At the r2SCAN level, the O_i–V_Al complex in orthorhombic Al6Re (Cmcm, no. 63) (V_Al on Wyckoff 8f) (remark: only metastable, as the same atoms are lower as a pair) shows a relaxation volume (224-site supercell) of 3.5 Å³, a distance from the defect atom to the nearest Al atom of 1.75 Å and a distance from the O defect atom to the center of the vacant site of 1.79 Å.